First-principles data

Task: estimate the r2SCAN result for interstitial Pd at the 90° Shockley partial in Si [Fd-3m] (Burgers vector 1/6⟨112⟩, line along ⟨110⟩, glide plane (111), core structure: glide set, with the double-period reconstruction, one defect per 15.4 Å of line) (remark: this method missed its lab check).
Answer: Eb to the dislocation (q = 0, Eb > 0 attractive) 0.81 eV

Q: What does RPBE on PBEsol geometries give for S on Ta's site at the 1/2⟨111⟩ 71° mixed dislocation in elemental tantalum [#229] (Burgers vector 1/2⟨111⟩, line along ⟨111⟩, glide plane (110), one defect per 8.5 Å of line) (remark: the same calculation in r2SCAN missed its lab check)?
A: The segregation energy to the dislocation, sign chosen so that positive means attraction is 1.69 eV.

Task: estimate the r2SCAN result for Ge on As's site at the Ga core of the 90° Shockley partial in gallium monoarsenide [#216] (Burgers vector 1/6⟨112⟩, line along ⟨110⟩, glide plane (111), core structure: glide set, with the double-period reconstruction, one defect per 16.0 Å of line) (remark: this method missed its lab check in Si; includes the potential of a charged line, which depends on the cell).
Answer: segregation energy from the bulk (charge state -1) to the dislocation core (charge state +1), Fermi level at mid-gap, sign chosen so that positive means attraction 0.15 eV and Eb to the dislocation (q = -1, Eb > 0 attractive) 0.09 eV

Task: estimate the HSE06 on r2SCAN geometries result for the Ga vacancy at the Ga core of the 30° Shockley partial in GaSb [F-43m] (Burgers vector 1/6⟨112⟩, line along ⟨110⟩, glide plane (111), core structure: glide set, with its core atoms paired along the line, one defect per 17.3 Å of line) (remark: the same calculation in r2SCAN missed its lab check in Si; includes the potential of a charged line, which depends on the cell; an electronic state is unsure).
Answer: segregation energy from the bulk (charge state -3) to the dislocation core (charge state -1), Fermi level at mid-gap, sign chosen so that positive means attraction 1.10 eV and Eb to the dislocation (q = -1, Eb > 0 attractive) 1.29 eV

Q: What does dielectric-dependent r2SCAN hybrid on r2SCAN geometries give for interstitial Ni at the threading screw (c-type) dislocation in aluminium nitride [#186] (Burgers vector [0001], line along [0001], lowest core structure found, one defect per 10.0 Å of line) (remark: the same calculation in r2SCAN missed its lab check in Si)?
A: The segregation energy from the bulk (charge state +1) to the dislocation core (charge state 0), Fermi level at mid-gap, sign chosen so that positive means attraction is 5.53 eV.